LAK with a full core hole on r2SCAN geometries gives an O atom (neighbours Zn at 1.95 Å (which has 4 O), Zn at 2.00 Å (4 O), In at 2.06 Å (6 O), In at 2.31 Å (5 O)) in amorphous indium zinc oxide with an atomic In:Zn ratio of 1:2 (defect-free, quenched sample 1, 1 eV broadening, energy scale calibrated to ZnO's measured peak) (remark: not checked against measurements; a learned potential made the glass) an O K-edge XANES peak height (absolute cross section, peak 1 of 3) of 0.70 Mb, a peak absorption cross section at the oxygen K edge (2nd peak out of 3) of 0.87 Mb and a σ_peak (O K-edge XAS, peak 3 of 3) of 0.96 Mb. r2SCAN ΔSCF on r2SCAN+rVV10 geometries gives an F atom (bonded to Si, and to Zr of the surface; F-Si 1.80 Å, F-surface Zr 2.22 Å) of intact adsorbed SiF4 on bare m-ZrO₂(-111) surface (coverage 0.75 per nm²) (remark: its lab check passed, but had no case like this; at best metastable, as a reacted form is lower) a F 1s core-level binding energy (CLBE, from the surface's pre-adsorption vacuum level, aligned to one measured peak) of 690.55 eV. r2SCAN gives vanadium(III) nitride (Fm-3m) (in tension along [111], other stresses relaxed) (remark: in r2SCAN the structure is unstable, or nearly so, even before it's strained) a [1-10] lateral strain at a longitudinal tensile strain of 1% of -0.3 %, a [1-10] lateral strain at a longitudinal tensile strain of 2.5% of -0.8 %, a [1-10] lateral strain at a longitudinal tensile strain of 5% of -1.5 %, a [1-10] lateral strain at a longitudinal tensile strain of 7.5% of -2.3 %, a [1-10] lateral strain at a longitudinal tensile strain of 10% of -3.1 % and a [1-10] lateral strain at a longitudinal tensile strain of 12.5% of -3.9 %. r2SCAN+rVV10 predicts that the reaction Si-CH3 + CH3OH → Si-OCH3 + CH4 of one molecule with one Si-CH3 bond in Si₂₂C₂₂O₃₃H₆₆ model of organosilicate glass (SiCOH) with a methyl-to-silicon ratio of 1 (lowest found in a search over such bonds) (remark: barely checked against measurements; the glass is a bond-switching model; probably about 0.2 eV too low, to judge by coupled cluster on molecules) has an ETS (vs. free gas + empty glass) of 1.43 eV. r2SCAN predicts that cleavage through a sheet of Ta on Ru sites in the (0001) plane of Ru (P63/mmc) (3.95 Ta per nm² or 1 per 4 primitive cells of the plane, neutral cell, cut between atomic planes 2.13 Å apart) has a rigid-body separation energy E_sep at a crack opening of 2.2 Å of 5.377 J m-2 and a rigid separation energy in the large-separation limit of 5.898 J m-2. LAK on r2SCAN geometries gives an O atom (bonded to 1 In, 1 Ga and 1 Zn; 2.93 Å from the defect) at interstitial H (charge +1; as a hydroxyl; nearest metals Zn at 2.4 Å, In at 2.6 Å, Zn at 2.8 Å, Ga at 3.2 Å and Ga at 3.4 Å) in amorphous indium gallium zinc oxide with an atomic ratio of In:Ga:Zn = 3:2:1 (remark: such values missed their lab check; a learned potential made the glass) a ¹⁷O QCC (C_Q) of 4.77 MHz. rev-vdW-DF2 predicts that the band of the C-C stretch of CH bonded to two C and Ru (mixed with the bend of CH bonded to two C and Ru; the higher in wavenumber of 2 such; 2 modes per cell) at the reacting site before the step O-Ru(C5H5)* + H2O + H2O → O-Ru(OH)* + CpH + H2O (earlier: RuCp2 binds at O-H and loses Cp as CpH) on α-cristobalite SiO₂(101) surface with 4.9 single silanol groups per nm² (1.6 nm² cell) (remark: not checked against measurements) has an IR intensity per cell from the dynamic dipole normal to the surface of 0.7 km/mol. r2SCAN gives a Zn atom (bonded to 4 O; 3.38 Å from the defect) at an O vacancy (charge 0; the missing O was bonded to 1 Ga and 3 Zn; nearest metals Ga at 1.6 Å, Zn at 1.7 Å, Zn at 1.9 Å, Zn at 2.4 Å and Zn at 3.4 Å) in amorphous indium gallium zinc oxide with an atomic ratio of In:Ga:Zn = 2:1:3 (remark: not checked against measurements; a learned potential made the glass; with the core hole its sign may differ) a Zn 1s binding energy shift without final-state effects, relative to the Zn average in the defect-free film of -0.29 eV and an initial-state contribution to the Zn 1s binding energy shift, referenced to the same atom with no defect present of -0.06 eV. optB88-vdW//rev-vdW-DF2 predicts that CH2C(C)CH2 adsorbed on Al-terminated D023-ZrAl3(110) (remark: the same calculation in rev-vdW-DF2 missed its lab check) has a formation energy relative to CH₄(g) and H₂(g) of 3.94 eV. RPBE gives a Mn_Ni substitutional defect at the Σ7 (321)[-111] symmetric tilt GB in NiAl (CsCl type) (one solute atom per 0.92 nm²) (remark: not checked against measurements) a ΔE_seg for the lowest-energy segregation site, bulk NiAl substitutional reference (negative = attractive) of -0.35 eV. RPBE//rev-vdW-DF2 gives TaF₅* → TaF₄* + F* on TaSi₂(10-12), Si-terminated, 6.5 CH₃ nm⁻² precoverage (1.53 nm² cell) (remark: the surface itself rearranges; the layer rearranges into a higher form than its reference, and a lower one may exist; getting through the layer probably has a higher barrier; it binds differently on the clean surface) a transition-state destabilization relative to the clean surface, both energies referenced to the gas (positive = less stable) of 1.01 eV. RPBE//r2SCAN+rVV10 predicts that the reaction O-H* + Ga2Cl6 → O-Ga2Cl5* + HCl (first ligand exchange) on hydroxylated α-Al2O3(0001), with 15.3 bridging OH per nm² (1.37 nm² cell) (remark: r2SCAN+rVV10 missed its lab check on barriers; a barrierless path may exist; a higher saddle may lie on the way; other bonds change too; the path ends above the lowest product, and the step's own rise may be far lower) has an overall barrier height, largest energy difference between any state and a later, higher one, counting desorption of 1.13 eV. r2SCAN+rVV10 on rev-vdW-DF2 geometries predicts that an ordered monolayer of the sulfonic acid C6H6O3S (R-SO3H → RSO3* + ½ H2, R = phenyl) on bare (111)-oriented aluminum surface (remark: this kind of calculation missed its lab check) has a grafting density giving the lowest per-molecule energy (of 3.63, 4.15 and 4.84) of 4.84 molecules/nm². r2SCAN+rVV10 gives the ligand transfer F* + SiHCl(CH3)2 → Cl* + SiHF(CH3)2, which hands Cl to the added Zn atom (originally bonded to 5 F) on (110) ZnF₂ with one additional ZnF₂ unit (1.65 nm² cell) (remark: not checked against measurements) an energy of the lowest-energy bound state located relative to the separated reactants of -1.71 eV. r2SCAN gives an H atom (neighbours Ga at 1.52 Å (which has 4 O); nearest O at 2.39 and 2.53 Å) at an O vacancy with one H 2.5 Å away (charge -1; as H on metal; the missing O was bonded to 3 Ga; the metals nearest to the vacant site are Ga at 1.1 Å, Ga at 1.6 Å, Ga at 2.5 Å, Ga at 3.1 Å and Ga at 3.4 Å) in amorphous-phase Ga₂O₃ (remark: such values missed their lab check, which had only other elements; a learned potential made the glass; metals trap two of the electrons) a ²H quadrupole coupling constant C_Q of 0.083 MHz and a quadrupole asymmetry parameter η of 0.04. rev-vdW-DF2 predicts that an ordered monolayer of the sulfonic acid C6H6O3S (R-SO3H → RSO3* + ½ H2, R = phenyl) on bare (111)-oriented gold surface (4.58 molecules per nm², 2 per cell) (remark: this kind of calculation missed its lab check; such tilts were far too large; without the herringbone reconstruction) has a mean tilt angle θ of the tails relative to the surface normal of 1.5 °. r2SCAN + Kubo-Greenwood on PBEsol geometries gives randomly distributed substitutional F on Cu sites in CuAl (C2/m) (6.0 per 100 lattice sites, or 12% of the Cu sites, atoms at rest, averaged over directions) (remark: many defects may have changed form on relaxing) a residual (zero-temperature) resistivity of 68.8 uOhm cm and a residual resistivity per unit defect concentration of 11 μΩ cm per % of sites. r2SCAN on r2SCAN+rVV10 geometries gives a freestanding Hf₀.₅Zr₀.₅O₂ membrane with (100) faces and 6 cation layers, derived from the centrosymmetric Pbcn polymorph (indexed on a 4.9 × 5.7 × 5.2 Å cell, Hf and Zr in alternate planes, with 1 H2O taken up on each face per 30 Å² cell) (remark: the same calculation in r2SCAN+rVV10 missed its lab check; the bare film is only metastable) an E_ads per H₂O on the clean slab (negative if exothermic) of -2.056 eV. HSE06 gives the Hᵢ–C_Si pair in 3C-carborundum (3C polytype, charge 0, spin 1/2, about C3v symmetry, nucleus: H with 1 C at 1.09 Å, part of the defect, 1.65 Å from the atom with the most spin) a ¹H Fermi contact coupling of -24.4 MHz, an axial component b of the ¹H hyperfine tensor (with A∥ = a + 2b) of 19.0 MHz, a Voronoi spin population of the atom of 0.042 electrons, a PAW-sphere s spin population of the atom of -0.005 electrons and a p-projected spin magnetization within the atom's PAW sphere of 0.008 electrons. RPBE predicts that an adsorbed palladium cluster of 2 atoms on clean TaC(100) (lowest form found, unreacted with the surface) (remark: the same calculation in r2SCAN+rVV10 missed its lab check) has an energy per atom to break the cluster up completely into isolated adatoms on the surface of 0.21 eV, an energy to remove one atom from the cluster as an isolated adatom of 0.41 eV and an Eb/n relative to isolated gas-phase atoms (positive = bound) of 2.84 eV. PBEsol + non-self-consistent spin-orbit coupling on rescaled r2SCAN geometries gives a freestanding 1.14 nm thick membrane with (001) surface orientation, made of tantalum monophosphide (I4₁md) (8 atomic layers, unlike faces with the top one Ta-terminated, with 9 N atoms/nm² adsorbed in an ordered layer on the top face, 300 K, current along the less conductive in-plane <100> axis) (remark: not checked against measurements; for the clean film: functionals differ widely on its moments) a G_bal/G_bal,clean along the same crystal direction of 0.787. rev-vdW-DF2 gives Hf(HCl)(NH)Cl₂* → Hf(NH)Cl₂* + HCl* on Hf/N-terminated HfN(100) (remark: this method missed its lab check; freeing the products takes more than this barrier; a reactant or product has no intact minimum; further bonds break past the saddle) an activation energy from the adsorbed reactant of 0.14 eV. rev-vdW-DF2 predicts that an ordered monolayer of the carboxylic acid C9H18O2 (R-COOH → RCOO* + H*, R = octyl, H* on a surface anion) on pristine RuO₂(110) (3.4 molecules per nm², 2 per cell) (remark: this kind of calculation missed its lab check; r2SCAN+rVV10's magnetism here may be an artefact; without spin, though the layer may be magnetic) has a SAM thickness (uncoated surface's top atom to molecules' top atom, H atoms excluded) of 7.8 Å. r2SCAN on r2SCAN+rVV10 geometries gives a Cl atom (bonded to Si, and to W of the surface; one of 3 alike) of intact adsorbed SiCl4 on bare (110)-oriented tungsten surface (coverage 0.88 per nm²) (remark: at best metastable, as a reacted form is lower) a ground-state q_Bader(Cl) of -0.75 e, a Bader charge on core-ionised Cl, counting the hole's positive charge of -0.17 e and a gain in QTAIM electron population of the adsorbate due to the core hole (exaggerates the charge transfer) of 0.61. HSE06-D3(BJ) on r2SCAN+rVV10 geometries gives AbC BaC-stacked ZrSSe on PtSe₂, with ZrSSe ordered Se-Zr-S from the bottom (sites lettered from the bottom, anions in capitals, strained to a common lattice) (remark: not checked against measurements; sensitive to the layer spacing, which this method didn't relax) a stacking energy ΔE_stack relative to the AbC AcB registry of -20.81 meV per unit cell. HSE06 on r2SCAN geometries predicts that an O atom (bonded to 4 Zn; 3.88 Å from the defect) at an O vacancy (charge +2; the missing O was bonded to 1 In, 1 Ga and 2 Zn; nearest metals Ga at 2.2 Å, Zn at 2.2 Å, Zn at 2.3 Å, In at 2.5 Å and Zn at 2.9 Å) in amorphous indium gallium zinc oxide with an atomic ratio of In:Ga:Zn = 1:3:6 (remark: such values missed their lab check; a learned potential made the glass) has a ¹⁷O QCC (C_Q) of 1.61 MHz. r2SCAN gives volume diffusion of In in fcc Rh (remark: this method missed its lab check) an Em of the In–vacancy complex on Rh sites of 1.88 eV. r2SCAN with a full core hole predicts that an O atom (of a hydroxyl; neighbours Ga at 1.87 Å (which has 5 O), In at 2.19 Å (5 O); H at 0.978 Å; 0.98 Å from the defect) at interstitial H (charge +1; as a hydroxyl; nearest metals Ga at 2.4 Å, Ga at 2.5 Å, In at 2.7 Å, Ga at 2.8 Å and Ga at 3.0 Å) in amorphous indium gallium oxide with an atomic In:Ga ratio of 1:5 (remark: such values missed their lab check; a learned potential made the glass) has an oxygen K-edge absorption threshold shift ΔE relative to the same atom in the absence of the defect of 2.25 eV and a change in oxygen K-edge X-ray absorption centroid energy from that of the same atom without the defect of 0.87 eV. PBE0-D3(BJ)//ωB97X-D3(BJ) predicts that the reactant-side complex in the gas-phase protolytic ligand exchange MoI₄ + (CH₃)₂NNH₂ → Mo(CH₃N(CH₃)NH)I3 + HI (triplet) (remark: not checked against measurements) has an enthalpy at 298 K with respect to the infinitely separated reactants of -89.8 kJ/mol. ωB97M-V/SMD//B3LYP-D4 gives cleavage of the SiHF-Si back bond (the Si-Si bond) by aqueous F⁻ and NH₄⁺ on an edge of a ten-atom Si cluster capped with H, representing a Si(100) face (3 further explicit waters, etchant at 1 mol/L, its parts already together, associative path) (remark: this method missed its lab check; B3LYP-D4 and ωB97M-V disagree, so the saddle may be misplaced) a gas-phase electronic energy term in the Gibbs free energy barrier ΔG‡ at 25 °C of 45.5 kJ/mol, a solvation part of ΔG_act (continuum model, T = 25 °C) of -46.6 kJ/mol, a ZPE contribution to ΔG‡ at 25 °C of -3.3 kJ/mol, a thermal enthalpy contribution to the Gibbs free energy of activation at 25 °C of -0.1 kJ/mol and an entropic component of the activation free energy (−TΔS, 25 °C) of 57.9 kJ/mol. r2SCAN gives a Gd_Al center in ordered Ga₀.₇₅Al₀.₂₅P (P-43m) (an ordered alloy) a Bader charge on Gd for defect charge state q = 0 of 1.70 e. optB88-vdW//rev-vdW-DF2 predicts that the splitting of adsorbed Ir(acac)(CO)₂ into Ir(acac)(CO)* and CO* on the (100) surface of iridium (acac: acetylacetonate) (remark: the same calculation in rev-vdW-DF2 missed its lab check; the barrier may be too low, as DFT didn't follow the whole path; it probably has a faster way to split; the top lies below the separated reactants or products) has an activation energy from the adsorbed reactant of -0.04 eV and a transition-state energy referenced to the vapour-phase reactant of -3.41 eV.